First-principles data

## Cd₂Bi₂S₄IBr in Cm, +2.4% biaxial strain in the (001) plane
optB88-vdW results
calculated minimum direct band gap: 1.675 eV